First-principles data

crystal	symmetry	method	particle elongation (Gibbs–Wulff construction)	Wulff shape flatness	⟨γ⟩_Wulff [J/m²]	formation energy E_f of 5 nm NPs [eV atom⁻¹]	Wulff shape sphericity Ψ
Ta₂V₃Ru intermetallic	R-3m	r2SCAN+rVV10	1.04	1	3.52	0.087	0.98